Computed values

PBEsol ΔSCF on r2SCAN+rVV10 geometries gives a C atom (in C12H33N4Zr; bonded to 3 H and N; one of 4 alike) of reacted Zr(NEtMe)4 (turned into C12H33N4Zr (with H from the slab, on O)) on amorphous Al₂O₃ with 7.2 OH groups/nm² (at a coverage of 0.45/nm²) (remark: not checked against measurements; one small patch, and a learned potential made the glass; the surface is metastable, as it has a lower form; other products may be lower) a C 1s BE shift relative to the average over 4 C atoms with 3 H and one N neighbor in free Zr(NEtMe)4 molecules of 0.03 eV. r2SCAN+rVV10 predicts that a short-circuited W(110)/HfO₂(001)/W(110) capacitor with a polar Pca2_1 film (8-cation-layer film, bcc W coherently strained to the film, atomically sharp interfaces, monodomain, polarization referenced to cubic fluorite, top interface: −1/2 O and +1/2 N per outermost cation, polarization toward the top interface) (remark: not checked against measurements) has a zero-field Pz of the mid-film structure (cubic fluorite reference) of 51.4 μC/cm², an electric displacement field at the center of the film of 50.5 μC/cm², a strain normal to the interface at the film's mid-thickness, taking bulk with the same in-plane lattice as zero of 0.0 % and a bulk-averaged out-of-plane polar cation–anion offset Δz_bulk of 0.29 Å. HSE06 ΔSCF on r2SCAN geometries predicts that an O atom (neighbours Ga at 1.84 Å (which has 4 O), In at 2.05 Å (6 O), In at 2.10 Å (5 O); 3.77 Å from the defect) at interstitial H (charge -1; as H on metal; nearest metals Zn at 1.9 Å, Ga at 2.0 Å, In at 2.1 Å, In at 3.1 Å and In at 3.1 Å) in amorphous multicomponent oxide with In, Ga and Zn cations in a mole ratio of 10:1:1 (remark: not checked against measurements; a learned potential made the glass; usually not the lowest form at this charge; without the cell's charged background, about 0.2 eV higher per unit of positive charge) has an O 1s core-level binding energy shift relative to the O average in the defect-free film of -0.04 eV. PBEsol at r2SCAN's lattice predicts that a substitutional N atom adjacent to a substitutional O atom in C (No. 227) (q = -1, point group Cs) has an average distance between the defect O atom and 2 neighboring C atoms of 1.377 Å and an average distance between the defect N atom and 3 neighboring C atoms of 1.445 Å. r2SCAN predicts that a Ga dangling bond (backed by two As and one O) with added SH near the interface of Al2O3 on cation-terminated In0.5Ga0.5As(001) (interface 2: In₀.₅Ga₀.₅As(001)/Al₂O₃, lower In₀.₅Ga₀.₅As face, cation termination, 0.3 Å into In₀.₅Ga₀.₅As) (remark: one site in one model; shallow levels aren't counted; a lower structure may be missing; the passivant also bonds to other atoms) has a defect charge q stable over the whole In₀.₅Ga₀.₅As bandgap of 0.00 e. PBEsol predicts that random substitution of ruthenium by germanium in Ru (No. 194) (3.1 for every 100 atomic sites of the perfect crystal) has a N(EF) of 0.80 states/(eV atom). LAK with a full core hole on r2SCAN geometries gives an O atom (neighbours Zn at 1.95 Å (which has 4 O), Zn at 1.98 Å (4 O), In at 2.17 Å (5 O), In at 2.21 Å (6 O)) in amorphous In-Zn oxide (In:Zn = 1:1) (defect-free, quenched sample 7, 1 eV broadening, energy scale calibrated to ZnO's measured peak) (remark: not checked against measurements; a learned potential made the glass) an O K-edge XAS peak cross-section (1st of 2 peaks) of 0.90 Mb and a σ_abs at O K-edge peak 2 of 2 of 0.98 Mb. LDA predicts that orthorhombic Pca2₁ Hf₀.₅Zr₀.₅O₂ (in-plane lattice fixed to the polar phase's (101) plane at 0% biaxial strain, most stable orientation of this phase, one Hf₁₆Zr₁₆O₆₄ special quasirandom structure) (remark: not checked against measurements) has an energy above the polar Pca2_1 film of 0.0 meV per formula unit. r2SCAN with semicore states gives a Ga atom (bonded to 4 O at 1.81 to 1.95 Å) in amorphous In-Ga oxide (In:Ga = 2:1) (defect-free, quenched sample 7) (remark: such values missed their lab check; a learned potential made the glass; the sign means little, as η is near 1) a ⁷¹Ga quadrupole coupling C_Q (eQV_zz/h) of -23.8 MHz. r2SCAN predicts that interstitial C near the interface of nitrided SiO2 on the polar faces of 4H-SiC (5.6 Å into the amorphous SiO2 from interface 2, the C face, (000-1), of 4H-SiC against nitrided SiO2, bonded to 2 O + 1 Si at charge +2, bonded to 1 O + 2 Si at charge -2) (remark: one site in one model; includes a wider rearrangement of the stack; not converged with the cell's size; the same calculation in HSE06 missed its lab check) has a (+2/0) charge transition level above the VBM of 4H-SiC of 0.48 eV. r2SCAN predicts that O substituting for As in gallium arsenide (GaAs) (charge +1, C3v symmetry, local vibrational mode: the 2nd highest of 2) (remark: may lie within the host's longitudinal optical band) has a harmonic wavenumber of 290 cm^-1 and an ω_harm (64-site cell, 1 k-point) of 293 cm^-1. r2SCAN+rVV10 predicts that an O atom (in CH3O; bonded to C, and to Hf of the surface) of reacted MeOH (split into CH3O (on Hf) and H (on O)) on bare amorphous HfO₂ substrate (at a coverage of 0.84/nm²) (remark: one small patch, and a learned potential made the glass; other products may be lower) has a d_O-C of 1.40 Å, a d(O–Hf_surf) of 1.93 Å and a Δz above the uppermost heavy atom of the adsorbate-free surface of 0.0 Å. HISS predicts that a regular Si-N bond near the interface of Si3N4 on Si(001) (0.5 Å into the Si from interface 1, total charge 0, reaction: among the atoms of Si-N + HF, a step that breaks F-H and forms Si-F and N-H) (remark: one path at one site in one model; a more direct path may be much lower; not checked against measurements) has an activation barrier in the forward direction of 0.60 eV and a reverse activation energy of 0.75 eV. ωB97M-V/SMD//B3LYP-D4 with no outer waters predicts that the aqueous redox couple [TeO₂(OH)₄]²⁻/[TeO₃]²⁻, written as [TeO₂(OH)₄]²⁻ + 2 H⁺ + 2 e⁻ ⇌ [TeO₃]²⁻ + 3 H₂O (remark: this method missed its lab check; the method's mean absolute error on like measurements is 0.49 V) has a standard redox potential (vs. SHE) of 0.95 V. r2SCAN molecular dynamics predicts that the recoil ejection of H from the surface of Si(111), with one H on each top Si atom, then modified (added H: 3.5 per nm²) (kick along the outward normal to the H atom, which has 1 H-Si bond to the surface and is outermost, 1.15 nm² cell at 0 K) (remark: this method missed its lab check on differences between elements' cohesive energies) has a threshold energy for recoil ejection of 4.00 eV and a threshold recoil energy divided by the unrelaxed removal energy of 1.10. r2SCAN gives an O atom (bonded to 2 In and 1 Zn; 3.50 Å from the defect) at interstitial H (charge -1; as a hydroxyl; nearest metals Zn at 2.5 Å, Ga at 2.7 Å, Zn at 2.7 Å, In at 2.9 Å and In at 2.9 Å) in amorphous In-Ga-Zn oxide (In:Ga:Zn = 2:1:3) (remark: such values missed their lab check; a learned potential made the glass; it may ionize in a larger cell; metals trap two of the electrons, and in HSE06 such forms are almost never as stable as charge +1; includes a lasting rearrangement of the glass) a ¹⁷O C_Q of 4.57 MHz and an asymmetry parameter η of the electric field gradient tensor of 0.32. RPBE on rescaled r2SCAN geometries predicts that a free-standing 1.21 nm thick (110) film of Rh (Fm-3m) (9 atomic layers, with 9.8 F atoms/nm² adsorbed in an ordered layer on the top face, 300 K, current along [1-10]) (remark: not checked against measurements; functionals differ widely on its moments) has a G_ball/W of 23.0 G₀/nm, a specific ballistic conductance Gb/A of 1.45 ×10¹⁵ S/m², a ratio of ballistic conductance per cross-sectional area to that of the bulk of 0.643, a ratio of electrical conductivity to that of the bulk for a common constant relaxation time of 0.445 and a fraction of the adsorbate-free film's ballistic conductance along the same lattice direction of 0.867. rev-vdW-DF2 predicts that an ordered monolayer of the alkyne C14H26 (R-C≡CH → RCC* + ½ H2, R = dodecyl) on bare (110) surface of RuAl (Γ = 5.32 molecules nm⁻², 2/cell) (remark: r2SCAN+rVV10's magnetism here may be an artefact) has a number of tail bonds in the gauche conformation of 0 per cell, a mean number of adsorbate–substrate bonds of 5 per molecule, an average length of the bonds between the molecule's carbon and surface aluminum of 2.21 Å and an average length of the bonds between the molecule's carbon and surface ruthenium of 2.11 Å. optB88-vdW//rev-vdW-DF2 gives the reaction NiCp(NO)* → Ni(Cp)* + NO* on Si-terminated NiSi2(111) precovered with 7.8 Cl per nm² (1.15 nm² surface supercell) (remark: the same calculation in rev-vdW-DF2 missed its lab check on clean surfaces' barriers; an adsorbed state may be short-lived; the surface itself rearranges; the layer rearranges into a higher form than its reference, and a lower one may exist; only an estimate, as no saddle converged) a reaction barrier measured from the adsorbed reactant of 0.84 eV. HSE06 ΔSCF on r2SCAN+rVV10 geometries predicts that an N atom (in C2H6N; bonded to 2 C, and to Si of the surface) of the adsorbed product of the step SiMe3(NMe2) → SiMe3* + NMe2* on bare α-quartz SiO₂(0001), closed by siloxane bridges (at a coverage of 0.70/nm²) (remark: its lab check passed, but had no case like this; the product may have lower forms) has a N 1s BE (vs. E_vac of the adsorbate-free surface, one-point calibration to experiment) of 404.18 eV. HSE06 on r2SCAN geometries predicts that MgZnO2 (Pmc21) with Ce on 6.25% of the Mg sites (1.3×10²¹ cm⁻³) (ordered alloy, periodic array of neutral dopants, at the undoped r2SCAN lattice, no spin-orbit coupling) (remark: not checked against measurements) has an EF relative to the CB edge (undoped host, rigid bands, equal number of added electrons) of 1.103 eV and a density of states at the Fermi energy for a rigid-band model of the pristine host with equal electron density of 2.2e+21 per eV per cm³. PBEsol on r2SCAN geometries predicts that an La atom dissolved interstitially in amorphous HfSiO₄ (q = +3, midgap Fermi level, mean over the most stable site in each supercell) (remark: not checked against measurements; a learned potential made the glass; the glass settled further in some cells) has a solution energy with respect to elemental bulk La of -4.61 eV and an E_sol (ref. free La atom) of -9.35 eV. PBEsol predicts that a Zn monomer on Hf(0001) has a dTS(ad–Hf), shortest, lowest-barrier hop of 2.71 Å, a zTS − z_top(clean) for the lowest-barrier hop of 2.09 Å and an abs(μ_spin) on the adatom (Hirshfeld, easiest-hop saddle) of 0.00 μB. r2SCAN gives F-43m BP with [Si_P] = 1.3×10²¹ cm⁻³ (3.12% of P sites) (neutral dopants arranged periodically, fixed undoped r2SCAN cell, without spin-orbit interaction) (remark: the same calculation in HSE06 missed its lab check) a computed energy gap change due to doping, between the band edges of host character of -0.090 eV.